Within PBEsol, CrPt9Ag2 in P4/mmm (spins alternating (001) planes) is found to have a mean atomic volume of 15.0 A^3/atom.

Within r²SCAN+rVV10, InB3N2P2 in No. 25 (+3% isotropic strain within the (010) plane) is found to have a mean atomic volume of 14.9 A^3/atom.

HfV2NiSi2 in No. 166 was studied in PBEsol, where its mean atomic volume equals 16.1 A^3/atom.

CoV in Pm-3m (+0.5% uniaxial strain along [110]) was studied in OFR2, where its mean atomic volume equals 11.8 A^3/atom.